Simulation summary

Ba2PtAuAl4 (Amm2, #38); r²SCAN; electrons per atom (filled shells, Ba 5p): 6.0; band centre from the Fermi level (filled shells, Ba 5p): -13.87 eV; electrons per atom (filled shells, Pt 5d): 9.1; band centre from the Fermi level (filled shells, Pt 5d): -3.95 eV; electrons per atom (filled shells, Au 5d): 9.6; band centre from the Fermi level (filled shells, Au 5d): -5.69 eV
TlMnAsI6 (P312, #149); r2SCAN+U+rVV10; electrons per atom (filled shells, Tl 6s): 2.0; band centre from the valence band top (filled shells, Tl 6s): -4.18 eV; electrons per atom (filled shells, Tl 6p): 1.0; electrons per atom (filled shells, Mn 3d): 5.3; band centre from the valence band top (filled shells, Mn 3d): -3.90 eV; electrons per atom (filled shells, As 4s): 2.0
Pt2SnGe2 (C2/m, #12); r²SCAN; mean Bader basin volume (Pt): 21.6 Å³; mean Bader basin volume (Sn): 19.7 Å³; mean Bader basin volume (Ge): 16.0 Å³
RhPt (Pmmn, #59); r²SCAN; interband ε2 (3 eV): 12; interband ε2 (5 eV): 4.1
CH3LaO7S (P4_3, #78); r2SCAN+rVV10; hole mass (in the ab plane): 9.0 m_e; hole mass (along c): 3.0 m_e
Rb2PbNpBr8 (P2/m); r2SCAN+U; sizes of spin moments (with spin-orbit coupling, Np): 2.84 μB; net spin moment (with spin-orbit coupling): 2.88 μB per formula unit
MnCoRuSn (F-43m, #216); r²SCAN; calculated band gap with spin-orbit coupling: 0.00 eV
La2ZnFeO6 (R-3); r2SCAN+U; nearest neighbours (Fe–O): 1.94 Å; nearest neighbours (Zn–O): 2.04 Å; nearest neighbours (La–O): 2.43 Å
C6H12N10O3 (P-1, #2); r²SCAN; r2SCAN gap without the coupling: 4.09 eV
VMoCoPt (Pmmm); r²SCAN; wavelength (dip in reflectance): 610 nm; reflectance (dip in reflectance): 62 %
Sr2Pd6Sb3 (P-62m, #189); r²SCAN; formation energy: -0.70 eV per atom
Ba4Ir3TaO12 (R-3m, #166), 193Ir Mössbauer spectrum; r²SCAN; mean isomer shift against Ir metal: -1.26 mm/s
ZnP (Pbca, #61); r²SCAN; mean electron effective mass: 0.31 electron masses
LiSi2O2(AsO4) (C2/c, #15); r²SCAN; volume: 10.9 Å³ per atom
Al2O3 (aluminum(III) oxide) (R3m, #160); r²SCAN; mean Bader charge (Al): 2.58 e; mean Bader charge (O): -1.72 e
BrF (bromine(I) fluoride) (P2_12_12_1, #19); r2SCAN+rVV10 shifted to the HSE06 gap; onset of direct absorption at 1 per μm: 3.52 eV; calculated onset above band gap: 0.11 eV; onset of direct absorption at 10 per μm: 3.68 eV; direct absorption at 589 nm: 0.00 per μm; efficiency of an ideal solar cell 0.5 μm thick by direct absorption: 1.2 %
Mg3PtZn (Pmmn, #59); r²SCAN; interband ε2 (0.5 eV): 71; interband ε2 (0.75 eV): 35; interband ε2 (1 eV): 33; interband ε2 (1.25 eV): 26; interband ε2 (1.5 eV): 23; interband ε2 (2 eV): 13
Ba7H12I2 (P-6); r²SCAN; formation energy: -0.87 eV per atom
Sr2Pd4Ga3 (Cmce, #64); r²SCAN; absorption of a small sphere in water (400 to 700 nm): 25 μm²/μm³; absorption of a small sphere in water (700 to 1350 nm): 5.2 μm²/μm³
Mg2Pd8P (P4/mmm, #123); r²SCAN; resistivity times mean free path along worst axis: 14.4 ×10⁻¹⁶ Ω m²
C6H7BrN2O3Pb (P2_1/c, #14); r2SCAN with spin–orbit coupling; valence spin splitting: 0.00 meV; valence spin splitting coefficient α: 0.00 eV Å; conduction spin splitting: 0.00 meV; conduction spin splitting coefficient α: 0.00 eV Å
MnRh5Cu2 (I4/mmm, #139); r²SCAN; volume: 13.2 Å³ per atom
Ca3Tb2PuN6 (C2/m, #12); r²SCAN; net moment without 4f moments: 2 μB per formula unit; magnetisation without 4f moments: 0.13 T
La4InGa3 (R-3m, #166); r²SCAN; permittivity at 633 nm (ε1): -2.2; permittivity at 633 nm (ε2): 24